{"compound": "Ti₂HfN₃(0 0 1)", "space_group": "Immm, No. 71", "system": "slab thickness = 9.3 Å", "method": "PBE", "surface energy [J/m²]": 2.57}